Calculated properties

Within r²SCAN+rVV10, tetragonal Br2 O2 Sm1 Tb1 [P4mm] is found to have a hole mass (in the ab plane) of 2.1 m_e and a hole mass (along c) of 1.5 m_e.